r2SCAN gives cubic TiCoPtAl in F-43m a calculated band-gap energy of 0.00 eV.

r2SCAN predicts that orthorhombic Nb2PdPt3 in Pmm2 has an interband imaginary permittivity ε″ at 0.5 eV of 31, an interband imaginary permittivity ε″ at 0.75 eV of 26, an interband imaginary permittivity ε″ at 1 eV of 25, an interband imaginary permittivity ε″ at 1.25 eV of 23, an interband imaginary permittivity ε″ at 1.5 eV of 21 and an interband imaginary permittivity ε″ at 2 eV of 23.